[LAK ΔSCF on r²SCAN geometries] amorphous mixed oxide of indium, gallium and zinc in the atomic proportions 2:2:1, Zn atom (neighbours O at 2.02, 2.15, 2.18, 2.19 and 2.29 Å; H at 1.76 Å; nearest metal Ga at 3.05 Å; 1.76 Å from the defect) at interstitial H (charge -1; as H on metal; nearest metals Zn at 1.8 Å, In at 1.8 Å, Ga at 2.5 Å, Ga at 3.1 Å and In at 3.2 Å) (remark: not checked against measurements; a learned potential made the glass; usually not the lowest form at this charge; without the cell's charged background, about 0.2 eV higher per unit of positive charge): Zn 2p core-level binding energy shift relative to the Zn average in the defect-free film = -0.26 eV
[LAK ΔSCF on r²SCAN geometries] amorphous mixed oxide of indium, gallium and zinc in the atomic proportions 5:1:6, Zn atom (with a share of the trapped electrons; neighbours O at 1.97, 2.01 and 2.03 Å; nearest metal In at 2.56 Å; 4.76 Å from the defect) at interstitial H (charge -1; as a hydroxyl; nearest metals In at 2.2 Å, Zn at 2.4 Å, Zn at 2.5 Å, In at 2.5 Å and In at 2.9 Å) (remark: not checked against measurements; a learned potential made the glass; metals trap two of the electrons, and in HSE06 such forms are almost never as stable as charge +1; includes a lasting rearrangement of the glass; without the cell's charged background, about 0.2 eV higher per unit of positive charge): Zn 2p core-level binding energy shift relative to the Zn average in the defect-free film = 0.04 eV